Computed values

ZrS2Br2 (space group C2/m, no. 12), isolated sheet, 3 layers by r²SCAN+D3(BJ)-ATM → ionization potential 6.4 eV
bismuth orthovanadate (1 0 0) (space group C2, no. 5), 9.5 Å film by GGA-PBEsol → ionization potential 7.4 eV
delta-lithium metaaluminate (1 1 0), 9.6 Å film by DFT-LDA → ionization potential 6.0 eV
Na3Rb2Br5 (0 1 0) (space group C2/m, no. 12), 6.7 Å film by GGA-PBEsol → ionization potential 5.3 eV
rubidium silver bismuth chloride (1 0 0) (space group I4/m, no. 87), 14.6 Å film by DFT-LDA → ionization potential 6.1 eV
HgBeS2 (11-20) (space group R3m, no. 160), 7.5 Å film by GGA-PBEsol → ionization potential 5.9 eV
CsS3 (0 1 0) (space group P-1, no. 2), 9.1 Å film by r2SCAN meta-GGA → ionization potential 4.3 eV
Li3AlGa2O6 (space group Cm), (010) surface, 13.8 Å film by HSE12 → ionization potential 7.3 eV
CuC3NH4I, neutral N-on-C antisite defect (next to 1 H) in a sheet, 40-atom cell by r2SCAN meta-GGA (remark: doubtful) → ionization potential 4.3 eV
Al2Se5 (space group C2/m, no. 12), isolated sheet, 1 layer by r2SCAN meta-GGA → ionization potential 5.7 eV
SnZnSeTe (space group P63mc), sheet, 1 layer by HSE06 hybrid DFT (remark: doubtful) → ionization potential 6.5 eV
LaBrI2 (0 0 1) (space group P21/m, no. 11), 22.5 Å film by HSE06 hybrid DFT → ionization potential 7.1 eV
CaO2 (space group C2/c), (010) surface, 7.1 Å film by WC → ionization potential 4.0 eV
SnInS2Br (space group P21/m), sheet, 1 layer by WC → ionization potential 5.9 eV
Pb2CaTe3 (10-10) (space group P-3m1, no. 164), 11.8 Å film by DFT-LDA → ionization potential 5.1 eV
lithium aluminum diselenide (0 1 0) (space group Pna21, no. 33), 8.3 Å film by HSE06 hybrid DFT → ionization potential 6.9 eV
Rb3BAs2 (1 1 0) (space group C2/c, no. 15), 13.0 Å film by GGA-PBEsol → ionization potential 2.7 eV
SrCaMgAsSb (space group Cmc21), (100) surface, 6.7 Å film by HSE06 hybrid DFT → ionization potential 3.9 eV
YbTaO4 (space group P2/c), (010) surface, 16.0 Å film by HSE06 hybrid DFT (remark: 4f levels left out) → ionization potential 8.9 eV
Sn4GeTe5 (1 0 0) (space group I4, no. 79), 19.7 Å film by GGA-PBEsol → ionization potential 4.3 eV
CsKS (space group P4/nmm), (100) surface, 7.6 Å film by MVS → ionization potential 3.0 eV
MgZnSe2 (space group Pmn21), (100) surface, 4.1 Å film by HSE06 hybrid DFT → ionization potential 6.8 eV
CaMg2P2O8 (space group P-3), (10-11) surface, 3.8 Å film by BEEF-vdW → ionization potential 7.4 eV
zinc diarsenide (1 0 0) (space group P43212, no. 96), 8.0 Å film by HSE06 hybrid DFT → ionization potential 4.8 eV
AgLuTe2 (1 0 0) (space group P-421m, no. 113), 3.4 Å film by WC → ionization potential 5.0 eV
cotunnite-type MnF2 (space group Pnma), (010) surface, 10.5 Å film by r²SCAN+rVV10 (remark: not the ground state) → ionization potential 5.8 eV
Al4InP2As3 (0 1 0) (space group Cm, no. 8), 8.0 Å film by r2SCAN meta-GGA → ionization potential 5.7 eV
wolframite-type nickel(II) molybdate (0 0 1) (space group P2/c, no. 13), 7.3 Å film by GGA-PBEsol (remark: not the ground state) → ionization potential 6.1 eV
strontium orthogermanate (0 1 0) (space group Fddd, no. 70), 10.4 Å film by HSE06 hybrid DFT → ionization potential 6.2 eV
Ti2Hf3S4Se6, isolated sheet by HSE06 hybrid DFT (remark: doubtful) → ionization potential 6.1 eV
MgCd2SSe2 (space group Imm2), (010) surface, 12.6 Å film by HLE17 → ionization potential 7.4 eV
chromium trichloride, isolated sheet by GGA-PBEsol → ionization potential 6.5 eV